compound  case  method  remark  result
a free-standing (001) film of 6 cation layers cut from monoclinic (P21/c) Hf0.5Zr0.5O2  Hf and Zr in alternate planes, 2×1 cell, bare, doped with 2 La for Hf and 1 O vacancy per 53 Å² cell, dopants in the outermost cation layer at the face with the lower vacuum level before doping  one-shot HSE06 on r²SCAN+rVV10 orbitals and geometries  not checked against measurements; includes a lasting rearrangement of the host; the k-mesh can miss a band edge  E_vac − E_VBM at the face with the higher vacuum level before doping 8.86 eV; IP (face with the lower vacuum level prior to doping) 6.73 eV; electron affinity of the surface that had the higher vacuum level before doping 3.39 eV; χ at the face whose vacuum level was lower before doping 1.26 eV; calculated band gap (counting any surface states) 5.46 eV
a free-standing (100) film of 6 cation layers cut from polar orthorhombic (Pca21) HfO2  polar axis c, 1×2 cell, bare, doped with 1 La for Hf and 1 F for O per 51 Å² cell, dopants in the second cation layer  r²SCAN+rVV10  not checked against measurements; the k-mesh can miss a band edge  ionization potential (IP) at the face nearest the dopants 7.35 eV; ionization energy at the surface far from the dopants 7.67 eV; E_vac − E_CBM at the surface near the dopants 3.20 eV; electron affinity (E_vac − E_C), far face 3.52 eV; calculated band gap (counting any surface states) 4.15 eV